formula	space group	system	method	elastic stiffness constant C44 [GPa]	polycrystalline Poisson's ratio ν (Hill average)	longitudinal wave velocity of the polycrystalline aggregate [km s⁻¹]	shear sound speed (polycrystalline) [km s⁻¹]	elastic Debye temperature θ_D [K]
Hf3TaBi2As2	P3m1	in the unit cell of Hf3ZrBi2As2	PET-OMAD-S (machine-learned potential)	87.33	0.307	3.682	1.943	230.7